LaRuIr2Si2 (space group Imma) / r²SCAN / net magnetization 0.03 μB/atom
NiTcO3 (space group P-1) / r²SCAN+U / maximum magnetic moment on an individual atom 1.64 μB / magnetization 0.00 T / lowest energy among non-FM spin configurations, referenced to FM -108 meV per magnetic atom